First-principles data

- Mg₂ZnO₃ (P3̄m1), [0001] axis strained uniaxially by +1.6%: AM05+U hole effective mass mh* harmonically averaged over directions 1.117 mₑ, strain energy 2.203 meV atom⁻¹, uniaxial stress σ (positive in tension) 4.976 GPa
- 1T-HfSe2 (P-3m1), -1% uniaxial strain along [11-20]: PET-OMat-S+D3(BJ) (machine-learned potential) lowest optical phonon frequency at Γ (imaginary shown as negative) 86.76 1/cm
- Hf₂CoNi₂Si₄ (Imm2), under an applied pressure of 5 GPa: DFT-PBE longest Co bond length in the first coordination shell 2.602 angstrom, volume strain εV -3.810 %
- thallium(I) chloride (Cmcm): GW (G₀W₀@PBE) calculated energy gap 3.66 eV; vs observed: TlCl (Pm-3m): band gap = 3.22 eV (indirect)
- lead(II) selenide (Fm3̄m), under an applied pressure of 4 GPa: PET-OMat-S (machine-learned potential) longitudinal wave velocity of the polycrystalline aggregate 3.272 km s⁻¹, polycrystalline transverse sound velocity 1.665 km s⁻¹, elastic Debye temperature θD 183.3 K; vs observed: PbSe (Fm-3m) at ambient pressure: longitudinal speed of sound = 3200 m/s (300 K, ultrasonic pulse-echo), transverse speed of sound = 1750 m/s (300 K, ultrasonic pulse-echo), Debye temperature = 156 K (0 K)
- Pb2SSe (R-3m): DFT-PBE (remark: without LO-TO splitting) highest phonon wavenumber at q = 0 (without LO–TO splitting) 184 1/cm
- ZrPCl (P-4m2): DFT (LDA) hole effective mass mh* harmonically averaged over directions 0.954 mₑ
- CaSnS2 (R-3m): SevenNet-0 (machine-learned potential) (remark: without LO-TO splitting) highest phonon wavenumber at q = 0 (without LO–TO splitting) 261 1/cm